First-principles data

| Compound | Space group | Case | Theory | Remark | Result |
|---|---|---|---|---|---|
| clean (110) surface of InP | - | reaction H2S(g) → SH* + H* (dissociative adsorption; SH goes to the In atom and H to the P atom) at two bonded surface atoms (bare In and bare P), calculated in a cell of 1.47 square nanometers | rev-vdW-DF2//r2SCAN+rVV10 | not checked against measurements | ΔE_ads of the pre-reaction complex (negative when bound) -0.81 eV; reaction energy ΔE (separated reactants → product) -1.04 eV |
| third intermediate in the aqueous cleavage of the Hf-O bond of HfF3-OSi(OH)3 (a cluster model of a silicate of Hf) by HF | - | 3 further explicit waters, etchant at 1 mol/L, a path on which the metal first binds the new group; at this point: with the bond whole and a new group other than water on the metal | ωB97M-V/SMD//B3LYP-D4 | - | Wiberg bond index of the Hf–O bond to the leaving group 0.34; IAO charge on the central Hf atom 1.91 e; IAO-derived partial atomic charge on the O being displaced -0.86 e |
| the reaction CH3CH(CH3)NH2* → CH3CH(CH3)NH* + H* on Al/Ni-terminated NiAl(110) | - | - | harmonic transition-state theory on RPBE//rev-vdW-DF2 | - | log10 of the rate constant of the forward reaction in s⁻¹ at 200 °C 2.6; log10 of the rate constant of the forward reaction in s⁻¹ at 300 °C 4.5; log10 of the rate constant of the forward reaction in s⁻¹ at 400 °C 5.8; log10(k_rev/s⁻¹) at 300 °C, per site at unit coverages 7.0; log10 γ at 300 °C, γ = reaction probability per gas-surface collision -9.5 |
| anatase titanium(IV) oxide | I4_1/amd, No. 141 | copper substituting for titanium, net charge +2, electron spin 5/2, roughly Cs local symmetry | DD-PBE0 on HSE06 geometries | a lower, rearranged state exists | integrated spin density summed over all Cu sites 1.03 electrons; integrated spin density summed over all O sites 4.08 electrons; integrated spin density summed over all Ti sites -0.11 electrons |
| neutral K atom interacting with a neutral Ga atom in vacuum | - | energies in the center-of-mass system, collision at zero impact parameter, lowest state found | scalar-relativistic CCSD(T) | not checked against measurements | minimum interatomic separation R_min in a collision at 1000 eV 0.519 Å; minimum interatomic separation R_min in a collision at 3000 eV 0.347 Å |
| reaction chd* → cyclo[CH2CHCHCHCHCH]* + H* on Si-terminated tetragonal WSi2(112) | - | chd: 1,3-cyclohexadiene | r2SCAN+rVV10//rev-vdW-DF2 | not checked against measurements | reaction energy for separately adsorbed reactants and products 0.01 eV |
| Si-terminated bare CoSi2(111) surface (outermost trilayer Si-Co-Si) | - | C atom (bonded to 2 H, C and S) of intact adsorbed BuSH, 0.91 nm⁻² coverage | r2SCAN+rVV10 | - | C–H bond length 1.09 Å; carbon–carbon bond length 1.52 Å; C–S bond length 1.85 Å; height relative to the topmost heavy atom of the surface before adsorption 2.8 Å |
| the aqueous cleavage of the Si-N bond of SiF3-N(SiH3)2 (a cluster model of silicon nitride) by water (helped by H3PO4) | - | 3 further explicit waters, etchant at 1 mol/L, an alternative to the lowest path found, associative path | LC-ωPBE-D3(BJ)/SMD//B3LYP-D4 | this method missed its lab check; ωB97M-V's Si-N barriers are far below those from measured etch rates | overall free-energy barrier ΔG‡ (25 °C, largest climb from the reactants or any earlier minimum) 48.8 kJ mol⁻¹ |
| non-crystalline In-Ga oxide of metal composition In:Ga = 2:1 | - | O atom (bonded to 1 In and 2 Ga; to 2 In and 1 Ga without the defect; 2.04 Å from the defect) at an O vacancy (charge +2; the missing O was bonded to 1 In and 2 Ga; nearest metals Ga at 2.3 Å, Ga at 2.4 Å, In at 2.4 Å, Ga at 3.1 Å and Ga at 3.1 Å) | HSE06 on r2SCAN geometries | such values missed their lab check; a learned potential made the glass; the structure isn't a minimum in HSE06; includes a lasting rearrangement of the glass | nuclear quadrupole coupling constant C_Q of ¹⁷O 5.30 MHz |
| product complex of the gas-phase ligand exchange Rh(CH2CHCH2)3 + SiH3N(CH3)2 → Rh(CH2CHCH2)2(N(CH3)2) + SiH3CH2CHCH2 | - | total electron spin 0 | PW6B95-D3(BJ)//ωB97X-D3(BJ) | not checked against measurements | enthalpy at 298 K with respect to the infinitely separated reactants 84.5 kJ mol⁻¹ |
| gas-phase reaction CH3CH(CH3)OH → CH3CHCH2 + H2O | - | - | optB88-vdW//PBE0-D3(BJ) | the same calculation in ωB97M-V missed its lab check on main-group barriers | activation enthalpy at 298 K (one step) 232.7 kJ mol⁻¹ |
| O interstitial in a Ti3AlC(001)/amorphous HfO2/Ti3AlC(001) stack | - | distance to the outermost electrode plane 1.8 Å, interface 2, sheet density 7.2×10¹³ cm⁻² | HSE06 | one site in one model; run without spin; only its sign was checked against measurements | change in the barrier to electrons at the gate electrode (positive when the effective work function goes up) 0.10 eV |
| non-crystalline Al2O3 with 7.2 surface OH groups per square nanometer | - | reaction [C6H6N]* + MoCp2H2 → H* + [C6H6N]MoH(C5H5)2 (MoCp2H2 = bis(cyclopentadienyl)dihydridomolybdenum) at a full inhibitor layer of aniline (bound by aniline + OH* → C6H6N* + H2O; 4.5 per nm²), less one molecule per cell,, 1.11 nm² surface unit cell, gas-phase pressure of 10 Pa | transition-state theory on HSE06-D3(BJ)//r2SCAN+rVV10 | not checked against measurements; from a constrained structure, not a true saddle; one patch of a glass that a learned potential made; the slab has a lower form; with estimated vibrations | common logarithm of the net per-site reaction rate in s⁻¹ at 150 °C, competition from other reactions ignored -30.0; common logarithm of the net per-site reaction rate in s⁻¹ at 250 °C, competition from other reactions ignored -24.4; common logarithm of the net per-site reaction rate in s⁻¹ at 350 °C, competition from other reactions ignored -20.6 |
| Co at the Cu/TiN coincidence phase boundary with (111) planes facing each other and Ti-terminated TiN | - | 0.66 nm² of interface per solute atom, surface cell ratio 4:3, relative rotation 30°, residual TiN strain -2.4% / -2.4% | PBEsol | the same calculation in r2SCAN missed its lab check; an idealized interface, with no sites tried inside the TiN; the conductor would break within itself first | Δ(2γ_int) per solute atom in the Rice-Wang model, solute on the Cu fracture surface (negative = embrittling) 0.51 eV |
| β-gallium sesquioxide | - | fluorine substituting for oxygen neighboring a vacant gallium site, charge 0, spin 1, on the Ga site with 4 O at a mean 1.84 Å and the O site with 3 Ga at a mean 1.91 Å, about C1 symmetry, nucleus: O with 3 Ga at 1.86 to 2.01 Å, 4.91 Å from the atom with the most spin | HSE06 | - | ¹⁷O principal hyperfine coupling constant (smallest in magnitude) 12.2 MHz; oxygen-17 hyperfine interaction tensor eigenvalue with the middle absolute value 12.6 MHz; ¹⁷O HFC principal value A_ii (greatest in magnitude) -108 MHz; core-polarisation term of the isotropic ¹⁷O HFCC 34.7 MHz |
| Nb(CH3O)5 + SiH2Cl2 → Nb(CH3O)4Cl + SiH2ClOCH3 (gas-phase ligand exchange) | - | - | ωB97X-D3(BJ) | - | d(Nb–Cl) of the new bond in the first product 2.39 Å; Mayer bond order of the new Nb-Cl bond in the first product 0.84; Hirshfeld charge q(Nb) in the first product 0.94 e; Si-O distance (new bond, second product) 1.63 Å; Si–O Mayer bond order in the second product (new bond) 1.20; net charge on Si in the second product from Hirshfeld population analysis 0.41 e |